Task: estimate the r2SCAN+rVV10 result for TlSnI3 (space group Cmcm).
Answer: ρ 5.93 g/cm³, decomposition energy ΔE_d (compound minus competing phases) -5 meV per atom and E_coh 2.65 eV/atom

Q: What does HSE give for Sn2ThO6 (space group P-31m)?
A: The calculated E_g^dir is 5.19 eV.

Task: estimate the r²SCAN result for GeS (germanium monosulfide) (space group R3m) (remark: without LO-TO splitting).
Answer: highest phonon wavenumber at q = 0 (without LO–TO splitting) 379 cm-1

Task: estimate the PBEsol, at 300 K with vibrations result for Ba2Tl2O3 (space group I213).
Answer: vibrationally corrected PBEsol equilibrium volume at 300 K 20.76 Å³/atom